{"formula": "C6H10Cl2N4", "sg": "P21/c", "xc": "r²SCAN+rVV10", "DOS effective mass md* of the conduction band [m0]": 3.4, "conduction band effective density of states Nc at room temperature [cm⁻³]": 1.6e+20, "energy offset of the second conduction band from the first [eV]": 0.00, "mh [m0]": 2.9, "hole density-of-states effective mass [m0]": 3.0, "effective density of states in the valence band at room temperature [cm⁻³]": 1.3e+20}
{"formula": "WMoSe2S2", "sg": "P3m1", "xc": "r²SCAN+rVV10", "first-neighbor distance r(Mo–S) [angstrom]": 2.42, "first-neighbor distance r(W–S) [angstrom]": 2.42, "first-neighbor distance r(Mo–Se) [angstrom]": 2.51, "first-neighbor distance r(W–Se) [angstrom]": 2.52}